Calculated properties

[r²SCAN+rVV10] Cl adsorbed on clean Ta(110), coverage 1.1 nm⁻², periodic surface cell, 0.92 nm² in area: initial-state mean Bader charge of the surface tantalum atoms that go on to bond 1 added Cl = -0.12 e, ⟨q_Bader⟩ after modification, surface Ta coordinated by 1 added Cl = 0.09 e, starting mean length of the surviving Ta–Ta back bonds at surface Ta to which 1 added Cl will be bonded = 2.825 angstrom, ⟨d(Ta–Ta)⟩ of the intact back bonds after modification for surface Ta bonded to 1 of the added Cl atoms = 2.853 angstrom
[r²SCAN+rVV10] F adsorbed on clean Rh(111), coverage 5.4 nm⁻², periodic surface cell, 0.75 nm² in area (remark: r2SCAN+rVV10's magnetism here may be an artefact): initial-state mean Bader charge of the surface rhodium atoms that go on to bond 1 added F = -0.05 e, ⟨q_Bader⟩ after modification, surface Rh coordinated by 1 added F = 0.20 e, starting mean length of the surviving Rh–Rh back bonds at surface Rh to which 1 added F will be bonded = 2.668 angstrom, ⟨d(Rh–Rh)⟩ of the intact back bonds after modification for surface Rh bonded to 1 of the added F atoms = 2.668 angstrom
[r²SCAN+rVV10] diamond (100) surface, initially bare with (2×1) symmetric dimers, with 2.0 × 10¹⁴ Cl atoms/cm² adsorbed, periodic surface cell, 1.01 nm² in area (remark: r2SCAN+rVV10's magnetism here may be an artefact): initial-state mean Bader charge of the surface carbon atoms that go on to bond 1 added Cl = -0.04 e, ⟨q_Bader⟩ after modification, surface C coordinated by 1 added Cl = 0.15 e, starting mean length of the surviving C–C back bonds at surface C to which 1 added Cl will be bonded = 1.469 angstrom, ⟨d(C–C)⟩ of the intact back bonds after modification for surface C bonded to 1 of the added Cl atoms = 1.569 angstrom
[r²SCAN+rVV10] initially bare amorphous InGaZnO4 slab with 7.7 O/nm² removed and 2 Cl added in place of each, periodic surface cell, 1.16 nm² in area (remark: a rebuilt layer, which a real surface needn't reach; one patch of a glass that a learned potential made): initial mean Bader charge on lifted surface Zn with 3 bonds to added Cl = 1.28 e, final mean Bader charge on lifted surface Zn with 3 bonds to added Cl = 1.25 e, Zn–O bond length before modification, averaged over the intact back bonds of raised surface Zn bonded to 3 added Cl = 1.866 angstrom, average length of the intact Zn–O back bonds after surface modification (lifted surface Zn bonded to 3 added Cl) = 1.883 angstrom